Calculated properties

A15 tungsten, substitutional sodium dopant (14-fold site), on 1 of 32 sublattice sites
functional: HSE
mean density of states in a window of roughly ±0.4 eV centred on E_F: 0.335 states/eV per atom